When Ba2NbTiO6 (P4/mmm) (+6.75% shear strain between [100] and [001]) is calculated with r2SCAN, the lowest optical phonon at the zone centre (negative if imaginary) is 91.88 cm⁻¹.